DFT results

crystal; symmetry; case; theory; energy per atom referenced to the C2/m structure [meV/atom]
2H-SiC; P63mc; started as wurtzite; DFT (PBEsol); -671.2